Calculated properties

hydroxylated α-cristobalite SiO2(101) (4.9 OH/nm², single silanols), etch step (*O)3Si(CF3) + HCl(g) → (*O)3SiCl + CHF3(g) (HCl replacing CF3), 1.63 nm² cell by r2SCAN+rVV10 (remark: this method missed its lab check on barriers) => E_act (adsorbed reactants → TS) 2.50 eV, transition-state energy minus the sum of the isolated reactant energies 2.21 eV, transition-state energy relative to the adsorbed products 3.85 eV
Si(110) with a monolayer of H (one on each outermost Si atom), etch step (*Si)(*SiH)2SiH + HBr(g) → (*SiH)2SiHBr + *SiH (HBr breaking the Si-Si back bond), 1.25 nm² cell by r2SCAN+rVV10 (remark: this method missed its lab check on barriers) => E_act (adsorbed reactants → TS) 2.10 eV, transition-state energy minus the sum of the isolated reactant energies 1.95 eV, ΔE‡_rev 2.39 eV, effective activation energy Ea,eff (greatest rise from any state to any later state) 2.10 eV